Q: What does optB88-vdW//rev-vdW-DF2 give for NH3* + F* -> NH2* + HF* on Hf/N-terminated HfN (100) (remark: the same calculation in rev-vdW-DF2 missed its lab check; freeing the products takes more than this barrier; the path's real top is probably higher; only an estimate, as no saddle converged; a reactant or product has no intact minimum)?
A: The activation energy relative to the separately adsorbed reactants is 1.75 eV.

Q: What does r2SCAN give for Co_{Zn} in zinc telluride (M_tot = 3 μ_B at q = 0, M_tot = 2 μ_B at q = -1) (remark: from an extrapolated curve; such barriers missed their lab check, and real ones can be far lower)?
A: The Eb,n (classical, CC diagram, q = 0 before capture) is 0.39 eV.

Q: What does r2SCAN+rVV10//rev-vdW-DF2 give for SiH(CH3)3 adsorbed on the Mo(110) surface precovered with 7.1 × 10^14 CH3/cm² (surface cell area 1.12 nm²) (remark: the same calculation in rev-vdW-DF2 missed its lab check on clean surfaces; an adsorbed state may be short-lived; it may split as it lands)?
A: The shift in adsorption energy vs. the clean surface (positive if weaker) is 0.16 eV.

Q: What does r2SCAN on r2SCAN+rVV10 geometries give for an In atom (bonded to 2 C and Cl, and to O of the surface) of intact adsorbed InMe2Cl on α-cristobalite SiO2(101) with 4.9 single silanols per nm² (coverage 0.61 per nm²)?
A: The ground-state Bader charge of In is 1.34 e, the Bader charge on In in the core-hole state, including the charge of the hole is 1.74 e and the Bader electron gain ΔN of the adsorbate in response to core ionization (overestimates the transferred charge) is 0.10.

Q: What does r2SCAN+rVV10 give for the reaction SH* → S* + H* (decomposition of an adsorbed fragment; the group's H moves to a surface P atom that is three or more bonds from its site, and its S atom bonds to a surface Ga atom that is two bonds from its site) at two bonded surface atoms (Ga-SH and P-H) on otherwise pristine GaP(110) surface (1.25 nm² supercell) (remark: this method missed its lab check on barriers)?
A: The forward energy barrier from the beginning of the minimum-energy path is 0.74 eV and the reverse activation energy from an intermediate is 0.02 eV.

Q: What does r2SCAN give for a Zn atom (with a share of the trapped electrons; neighbours O at 1.93, 2.10 and 2.25 Å; nearest metal Ga at 2.35 Å; 5.42 Å from the defect) at interstitial H (charge -1; as a hydroxyl; nearest metals Zn at 2.5 Å, Ga at 2.6 Å, Ga at 2.6 Å, Zn at 2.7 Å and Zn at 2.9 Å) in a-Ga-Zn-O (cation ratio Ga:Zn = 1:1) (remark: such values missed their lab check; a learned potential made the glass; metals trap two of the electrons)?
A: The ⁶⁷Zn quadrupole coupling C_Q (eQV_zz/h) is 28.2 MHz and the quadrupole asymmetry parameter η is 0.75.

Q: What does B3LYP-D4/C-PCM give for the second intermediate in the aqueous-phase oxidation of the Ga-P bond of Ga(OH)2(H2O)-PH2 by H2O2, with Ga(OH)2(H2O)-PH2 modelling GaP (no further explicit waters, etchant at 1 mol/L, multistep oxidation; at this point: with the bond whole and a new group other than water on the metal)?
A: The Ga–P distance to the leaving group is 2.426 Å.

Q: What does ωB97X-D3(BJ) give for the gas-phase protolysis Al(CH3CH(CH3)O)(CH3)2 + N2H4 → Al(CH3CH(CH3)O)(NH2NH)(CH3) + CH4?
A: The ΔS‡ (298 K, 1 bar, singlet path, vs. separated reactants) is -185.2 J/(mol K) and the ZPE(TS) − ΣZPE(isolated reactants) for the singlet path is -4.5 kJ mol⁻¹.

Task: estimate the r2SCAN with HSE06 band edges result for Rh_{Ga} in Ga7AlAs8 (F-43m) (ordered alloy, Wyckoff position 4a, neighbors: 4 As, mean distance 2.46 Å, optimal growth conditions for incorporation on this site, element-referenced chemical potentials Rh: -1.3 eV, Ga: -0.68 eV) (remark: the defect may not keep this charge in a larger cell; not checked against measurements).
Answer: formation energy (charge -3, Fermi level at VBM) 7.02 eV

Q: What does PBEsol on HSE06 geometries give for a defect pair of a substitutional Mg impurity at the Si site and a substitutional vanadium impurity at the Si site in 4H-silicon carbide (4H polytype, charge 0, spin 1/2, on the hexagonal site of Si and the quasi-cubic site of Si, about C1 symmetry, nucleus: Si with 4 C at 1.85 to 1.89 Å, 1.85 Å from the atom with the most spin, the lower in isotropic coupling's size of 2 such)?
A: The Voronoi atomic spin population ρ is 0.005 electrons.

Task: estimate the r2SCAN result for the nickel germanide(001) surface (Pnma) (MnP-type structure, axes b < a < c, 17.4 Å slab, cut between atomic planes 1.00 Å apart, with Ge outermost on both sides, reconstructed in a cell of 5.31 × 6.91 Å, for the outermost Ge atom).
Answer: Bader charge 0.16 e and nearest Ge–Ni separation 2.379 Å

Q: What does r2SCAN+rVV10 give for Ga_{Mo} in 2H-molybdenum ditelluride?
A: The shortest Ga–Te bond length, q = -2 is 2.74 Å and the Ga off-site displacement, q = -2 is 0.12 Å.

Q: What does ωB97M-V/SMD//B3LYP-D4 give for the third TS in the aqueous-phase acid hydrolysis of the Ge-Se bond of GeH2(OH)-SeGeH3 (a cluster model of GeSe) with H3O⁺ (3 further explicit waters, etchant at 1 mol/L, associative path; at this point: Ge-Se breaks and H transfer)?
A: The Ge–Se(leaving group) Wiberg bond index is 0.16, the IAO charge on the central Ge atom is 1.14 e and the IAO charge on the leaving Se is -0.20 e.

Task: estimate the r2SCAN on HSE06 geometries result for S_{O} in HZO (Pc) (polar orthorhombic phase, Hf and Zr in alternate (001) planes, charge +3, spin 1/2, on the O site with 2 Hf and 1 Zr at a mean 2.11 Å, about C1 symmetry, nucleus: Hf with 6 O at 1.97 to 2.31 Å and 1 S at 2.51 Å, 2.51 Å from the atom with the most spin) (remark: this charge is never the stable one; the isotropic part lacks core polarization).
Answer: ¹⁷⁷Hf isotropic hyperfine parameter a_iso 91.0 MHz and ¹⁷⁷Hf anisotropic hyperfine parameter b (A∥ = a + 2b) 13.6 MHz

Q: What does r2SCAN give for the (10-10) surface of Ni2Al3 (P-3m1) (D513 structure, 17.3 Å slab, relaxed in the 1×1 cell, cut between atomic planes 1.16 Å apart, with Al outermost on one side and Ni and Al on the other, on the side cut with Al outermost, for the Al atom 1.09 Å below the outermost atom)?
A: The atomic displacement along the outward surface normal from the bulk-truncated position is -0.01 Å, the lateral displacement relative to the bulk-terminated position is 0.05 Å, the Bader charge is 1.50 e and the nearest Al–Ni separation is 2.431 Å.

Q: What does ωB97M-V/SMD//B3LYP-D4 give for the cleavage of the Si–Si bond in the Si cluster model Si(SiH3)F2-SiH3 by aqueous HF2⁻ (no added explicit waters, c(etchant) = 1 mol dm⁻³, via an associative pathway) (remark: this method missed its lab check; with so few waters the separated reactants lie too high, so the etchant seems too reactive)?
A: The ΔGRC relative to isolated reactants (T = 25 °C) is 20.0 kJ mol⁻¹, the ΔG(separated reactants → intermediate adduct) at 25 °C is -18.1 kJ mol⁻¹, the Gibbs free energy of TS2 (Si–Si cleavage and H transfer) relative to the separated reactants at 25 °C is 43.0 kJ mol⁻¹ and the G_rel of the product complex (25 °C, reference: infinitely separated reactants) is -163.6 kJ mol⁻¹.